* hydroxylated bixbyite In2O3(111), with 3.4 bridging OH per nm², reaction OH* + EtSH → SEt* + H2O (surface group's replacement), 1.78 nm² cell: r2SCAN+rVV10 length of the new In-S bond in the product 2.69 Å